DFT results

Q: What does r²SCAN+rVV10 give for one W atom on a perfect hexagonal SiO₂ bilayer sheet without a substrate (adsorption configuration, supercell of 84 atoms excluding the adatom)?
A: The absolute HOMO level on the vacuum scale, atom side is -4.22 eV and the LUMO energy referenced to vacuum at the atom-bearing face is -2.55 eV.

Task: estimate the HSE06+rVV10 on r²SCAN+rVV10 geometries result for single Mn atom on freestanding monolayer h-BN with a tetravacancy (one N and its three nearest neighbours missing) (adsorption configuration, supercell of 68 atoms excluding the adatom).
Answer: absolute HOMO level on the vacuum scale, atom side -6.47 eV and LUMO energy referenced to vacuum at the atom-bearing face -4.76 eV

Q: What does HSE06+rVV10 on r²SCAN+rVV10 geometries give for one Ni atom on free-standing monolayer 1H-WSe2 with two Se vacancies, one in each face and as close as they can be (where it lands, in a periodic sheet of 79 atoms)?
A: The absolute HOMO level on the vacuum scale, atom side is -5.48 eV and the LUMO energy referenced to vacuum at the atom-bearing face is -3.76 eV.

Q: What does HSE06+rVV10 on r²SCAN+rVV10 geometries give for one Rh atom on free-standing pristine monolayer 1H-MoS₂, at 2% biaxial tension (adsorption configuration, supercell of 81 atoms excluding the adatom)?
A: The absolute HOMO level on the vacuum scale, atom side is -5.81 eV and the LUMO energy referenced to vacuum at the atom-bearing face is -4.65 eV.

Q: What does r²SCAN+rVV10 give for one Ta atom on a free-standing 1H-MoSe₂ sheet with an isolated Mo vacancy (adsorption configuration, supercell of 80 atoms excluding the adatom)?
A: The absolute HOMO level on the vacuum scale, atom side is -5.56 eV and the LUMO energy referenced to vacuum at the atom-bearing face is -5.40 eV.

Q: What does HSE06+rVV10 on r²SCAN+rVV10 geometries give for isolated Au atom on a suspended pristine 1H-MoS₂ monolayer (adsorption configuration, supercell of 81 atoms excluding the adatom)?
A: The absolute HOMO level on the vacuum scale, atom side is -5.22 eV and the LUMO energy referenced to vacuum at the atom-bearing face is -4.34 eV.

Q: What does r²SCAN+rVV10 give for one Ru atom on free-standing monolayer 1H-MoS2 with two S vacancies, one in each face and as close as they can be, at 6% biaxial tension (where it lands, in a periodic sheet of 79 atoms) (remark: the spin state depends on the k-mesh)?
A: The absolute HOMO level on the vacuum scale, atom side is -5.78 eV and the LUMO energy referenced to vacuum at the atom-bearing face is -5.68 eV.

Q: What does r²SCAN+rVV10 give for Al/1H-MoSe₂ free-standing monolayer with one Se2 double vacancy, both Se atoms of a column removed (one Al atom) (adsorption configuration, supercell of 79 atoms excluding the adatom)?
A: The absolute HOMO level on the vacuum scale, atom side is -5.07 eV and the LUMO energy referenced to vacuum at the atom-bearing face is -4.52 eV.

Q: What does HSE06+rVV10 on r²SCAN+rVV10 geometries give for isolated Pd atom on a suspended pristine 1H-MoSe₂ monolayer (adsorption configuration, supercell of 81 atoms excluding the adatom)?
A: The absolute HOMO level on the vacuum scale, atom side is -5.70 eV and the LUMO energy referenced to vacuum at the atom-bearing face is -3.78 eV.

Task: estimate the HSE06+rVV10 on r²SCAN+rVV10 geometries result for one Al atom on unsupported 1H-MoS₂ monolayer at 6% biaxial tensile strain with a closest pair of S vacancies split between the two faces (adsorption configuration, supercell of 79 atoms excluding the adatom).
Answer: absolute HOMO level on the vacuum scale, atom side -6.00 eV and LUMO energy referenced to vacuum at the atom-bearing face -5.36 eV